DFT results

rhombohedral PdNiSi4(11-20) in No. 166, t_film = 5.9 Å / GGA-PBEsol / vacuum work function 5.0 eV